Simulation summary

cluster of 4 Cu atoms on α-cristobalite SiO$_{2}$(101) terminated by 2.4 OSi(CH3)3 and 2.4 OH groups per square nanometer; r²SCAN+rVV10 (remark: this method missed its lab check; reactions weren't searched for, so a lower one may exist); energy of a form that breaks surface bonds, relative to the lowest intact form: -1.21 eV
3-atom Re cluster on CH$_{3}$-terminated Si(111), with one CH$_{3}$ per top-layer Si atom; r²SCAN+rVV10 (remark: this method missed its lab check; reactions weren't searched for, so a lower one may exist); energy of a form that breaks surface bonds, relative to the lowest intact form: -1.85 eV